First-principles data

| Crystal | Space group | System | Theory | Remark | Computed band-gap energy [eV] |
|---|---|---|---|---|---|
| barium antimonate (BaSb2O6) | P4/mmm | -1% biaxial strain in the (001) plane | HSE06 | doubtful | 0.88 |